DFT results

compound  space group  method  remark  E$_{form}$ [eV per atom]  lab value
Ir$_3$CoSb$_4$TeSe$_3$  R3, rhombohedral  vdW-DF  doubtful: it includes the strain energy of another functional's geometry  -0.1  -
ScKPo$_2$  P6$_3$/mmc, hexagonal  HSE06  -  -1.2  -
HfZr2S5Se  P3m1  rVV10  -  -1.6  -
Hf$_4$N$_2$AsTe  P$\bar{6}$m2, hexagonal  BEEF-vdW  -  -1.1  -
Ag$_2$KSb  Fm$\bar{3}$m, cubic  AM05  -  0.1  -
Zr$_3$GeO$_8$  Pmmm, orthorhombic  vdW-DF-cx  -  -3.2  -
Sc3PdNi2  P4/mmm  HSE06  -  -0.7  -
Ag$_3$ZnBa  I4mm, tetragonal  LDA  -  -0.2  -
AlZnMn$_4$  Cmmm, orthorhombic  PBEsol  -  -0.1  -
corundum-type V2O3  R-3c  HSE06  -  -2.8  formation enthalpy -296 kcal/mol, or -2.57 eV/atom (298 K)
BiAuO$_2$  C2/m, monoclinic  HSE06  -  -0.6  -
Ge$_3$Si$_{11}$  R3m, rhombohedral  HSE06  -  0.0  -
NiPdAs  P$\bar{6}$2m, hexagonal  SCAN  doubtful: it includes the strain energy of another functional's geometry  -0.4  -
Zn2Si2P3As  C2  HSE06  -  -0.4  -
Zr$_3$C$_2$N  I4/mmm, tetragonal  PBEsol  -  -1.3  -
Ga$_5$CoZr  P4/mmm, tetragonal  HSE06  doubtful: it includes the strain energy of another functional's geometry  -0.4  -
AlGaAsN  P3m1, trigonal  LDA  doubtful: it includes the strain energy of another functional's geometry  -0.4  -
GaB$_4$As$_4$Sb  I$\bar{4}$, tetragonal  MS-B86bl  -  0.0  -
I3F  Cmc21  SCAN+rVV10  -  -0.7  -
Ti$_2$Si$_3$C$_5$  Imm2, orthorhombic  PET-OMat-S (machine-learned potential)  -  -0.1  -
BeMg$_3$Se$_2$Te$_2$  R3m, rhombohedral  r2SCAN  -  -1.1  -
Al$_3$Ga$_4$NSb$_6$  R3m, rhombohedral  PET-MAD-S 1.6 (machine-learned potential)  -  -0.1  -
ZnCd$_3$Ca  I4mm, tetragonal  PBEsol  -  -0.2  -
In$_2$AlGaN$_4$  Pc, monoclinic  r²SCAN+D3(BJ)-ATM  -  -0.6  -
AlInNa$_2$Se$_2$S$_2$  C2, monoclinic  r²SCAN+SOC  -  -1.2  -
Cu$_3$NaSSe  P3m1, trigonal  LDA  -  -0.3  -
CuTaZrHf  I4/mmm, tetragonal  PBEsol  -  0.1  -
Li$_2$RbF$_3$  I4/mmm, tetragonal  PET-MAD-S 1.6+D3(BJ) (machine-learned potential)  -  -3.1  -
AuYO$_2$  R$\bar{3}$m, rhombohedral  HSE06  -  -2.4  -
K2CuIrH6  P-3m1  MACE-MPA-0 (machine-learned potential)  -  -0.3  -
SnCdPAs  I2$_1$2$_1$2$_1$, orthorhombic  PBEsol+D3(BJ)  -  0.0  -
Zn$_3$RuPt$_2$Zr$_3$  P$\bar{6}$2m, hexagonal  PET-OMAD-S (machine-learned potential)  -  -0.7  -